First-principles data

At the RPBE ΔSCF on r2SCAN+rVV10 geometries level, a W atom (in F3W; bonded to 3 F, and to 2 W of the surface) of the adsorbed product of the step WF4* → WF3* + F* (earlier: WF6 dissociates at its bond to F, then the fragment gives F to the face) on bare W(110) (coverage 0.88 per nm²) (remark: its lab check passed, but had no case like this; the product may have lower forms; less sure for a transition metal in a compound) shows a W 4f7/2 binding energy (referenced to the Fermi level, calibrated to one measured line) of 31.92 eV and a W 4f7/2 chemical shift referenced to the substrate's own W 4f7/2 line of 0.53 eV.